1. gaseous GaF3(NCMe), name: (acetonitrile)trifluorogallium: ωB97M-V//ωB97X-D3(BJ) (remark: not checked against measurements; unsure, as CCSD(T) disagrees) adiabatic ionization energy 11.75 eV
2. gaseous NbCl4(py), name: tetrachloro(pyridine)niobium: ωB97M-V//ωB97X-D3(BJ) (remark: not checked against measurements) adiabatic ionization energy 7.24 eV
3. gaseous Cu(acac)(thf), name: (acetylacetonato)(tetrahydrofuran)copper: B2GP-PLYP-D3(BJ)//ωB97X-D3(BJ) (remark: not checked against measurements) adiabatic ionization energy 6.95 eV
4. gaseous Se(NH2)(NHtBu), name: amido(tert-butylamido)selenium: ωB97M-V//ωB97X-D3(BJ) (remark: not checked against measurements; the ion is at best metastable) adiabatic ionization energy 7.41 eV, adiabatic EA -0.20 eV, vertical detachment energy of the anion 1.49 eV
5. gaseous SbCl2(NEt2), name: dichloro(diethylamido)antimony: PBE0-D3(BJ)//ωB97X-D3(BJ) (remark: not checked against measurements; the ion is at best metastable) adiabatic ionization energy 7.79 eV